Computed values

Within DFT-r2SCAN, the α-TiO (010) surface in C2/m, #12 (6.1 Å thin film) is found to have a density of states N(E) averaged over approximately E$_F$ ± 0.2 eV of 0.355 states/eV per atom.
The (10-10) surface of TiReSi in P-62m (7.9 Å film) was studied in DFT-PBE, where its density of states N(E) averaged over approximately E$_F$ ± 0.2 eV equals 0.803 states/eV per atom.
Within DFT-r2SCAN, the ordered Hf$_{0.5}$Ti$_{0.5}$N (110) surface in P4/mmm, #123 (6.5 Å thin film) is found to have a density of states N(E) averaged over approximately E$_F$ ± 0.2 eV of 0.418 states/eV per atom.
Within DFT (LDA), Co$_2$Ni$_3$ in Immm, #71 is found to have a density of states N(E) averaged over approximately E$_F$ ± 0.2 eV of 1.232 states/eV per atom, a near-E$_F$ spin polarization of -72.24 % and a maximum atom-resolved spin moment of 1.601 μB.